Simulation summary

PBEsol gives half-Heusler TiNiGe (F-43m) a calculated Eg (direct) of 1.355 eV.